DFT results

r2SCAN+rVV10 run on hexagonal wurtzite Zn₀.₆₇Mg₀.₃₃O with 4.17% anion-site Se doping, stress-free, one quasi-random Zn32Mg16O46Se2 cell finished: CN_eff(Se) = 4.0, average first-shell bond length of Se = 2.347 angstrom